Q: What does PBEsol on r2SCAN geometries give for solute Rh atoms in Nb2N (space group No. 162) (rich limits set by the pure elements or spontaneous vacancies, ignoring other compounds) (remark: the same calculation in r2SCAN missed its lab check)?
A: The equilibrium activation energy for diffusion by the Nb vacancy mechanism, relative to its most stable site (Nb-rich limit) is 5.72 eV and the N-rich equilibrium activation enthalpy of diffusion via V_Nb, with its most stable site as the zero of energy is 4.11 eV.